Simulation summary

| formula | case | theory | remark | result |
|---|---|---|---|---|
| F-43m 3C-SiC with Cd impurities filling 3.12% of the Si sites (N_Cd = 1.5×10²¹ cm⁻³) | neutral dopants in a periodic supercell, undoped r2SCAN lattice parameters, without SOC | TASK on r²SCAN geometries | not checked against measurements; the valence band edge is ill-defined | shift of the lowest majority-spin VBM-derived level upon doping -0.396 eV; spectral weight of the lowest level of the split valence band edge (majority spin) 45 %; shift due to doping of the second-lowest majority-spin level arising from the splitting of the valence band maximum (VBM) 0.278 eV; 2nd-lowest Ev sublevel spectral weight (majority spin) 50 % |
| BAs (space group F-43m) doped with Cd to 2.3×10²¹ cm⁻³ (6.25% substitution of B) | neutral dopants in a periodic supercell, undoped r2SCAN lattice parameters, without SOC | LAK on r²SCAN geometries | not checked against measurements; its carriers are neither clearly free nor bound; the valence band edge is ill-defined | doping shift ΔEv of the lowest-energy component of the split VB edge -1.111 eV; spectral weight of the lowest sublevel of the split valence band edge 28 %; shift caused by doping in the second lowest of the levels split from the top of the valence band 0.624 eV; spectral weight of the second-lowest VBM-derived level 65 % |
| MgZnO2 (Pmc21) with 12.5% of the Mg sites occupied by Sb (2.6×10²¹ cm⁻³) | long-range-ordered alloy, q = 0 dopant with periodic images, r2SCAN lattice of the undoped host, site point group m, no SOC | HSE06 on r²SCAN geometries | not checked against measurements; the host is distorted throughout the cell; another form is close in energy, and other methods may prefer it | ΔE on doping, lowest split VBM level (minority spin) -0.228 eV; spectral weight of the lowest minority-spin level formed by the splitting of the top of the valence band 18 %; dopant-induced shift ΔE of the second-lowest sublevel of the minority-spin valence-band edge 0.036 eV; spectral weight of the second-lowest minority-spin level derived from the valence-band edge 60 % |
| silicon (space group Fd-3m) substitutionally doped with nitrogen to 2.3×10²⁰ atoms/cm³ (0.463 atomic percent) | ordered neutral dopants, r2SCAN lattice parameters of the pristine host, site symmetry 3m, spin-orbit coupling neglected | LAK on r²SCAN geometries | not checked against measurements; another form is close in energy, and other methods may prefer it | shift of the lowest majority-spin VBM-derived level upon doping -0.099 eV; spectral weight of the lowest level of the split valence band edge (majority spin) 9 %; shift due to doping of the second-lowest majority-spin level arising from the splitting of the valence band maximum (VBM) -0.021 eV; 2nd-lowest Ev sublevel spectral weight (majority spin) 64 %; dopant-induced energy shift of the third-lowest component of the split VBM, majority-spin channel 0.078 eV; third-lowest split VB-edge level spectral weight, majority spin 24 % |
| silicon (space group Fd-3m) substitutionally doped with cadmium to 3.9×10²⁰ atoms/cm³ (0.781 atomic percent) | neutral dopants in a periodic supercell, undoped r2SCAN lattice parameters, without SOC | r2SCAN | not checked against measurements; its carriers are neither clearly free nor bound; the valence band edge is ill-defined | shift of the lowest majority-spin VBM-derived level upon doping -0.263 eV; spectral weight of the lowest level of the split valence band edge (majority spin) 39 %; shift due to doping of the second-lowest majority-spin level arising from the splitting of the valence band maximum (VBM) 0.240 eV; 2nd-lowest Ev sublevel spectral weight (majority spin) 59 % |
| AlSb (space group F-43m) doped with O to 1.1×10²¹ cm⁻³ (6.25% substitution of Sb) | periodic neutral dopants, r2SCAN+rVV10 lattice of the undoped material, dopant site symmetry 3m, SOC not included | TASK on r²SCAN geometries | not checked against measurements | shift of the lowest majority-spin VBM-derived level upon doping -0.209 eV; spectral weight of the lowest level of the split valence band edge (majority spin) 13 %; shift due to doping of the second-lowest majority-spin level arising from the splitting of the valence band maximum (VBM) -0.076 eV; 2nd-lowest Ev sublevel spectral weight (majority spin) 51 %; dopant-induced energy shift of the third-lowest component of the split VBM, majority-spin channel 0.208 eV; third-lowest split VB-edge level spectral weight, majority spin 15 % |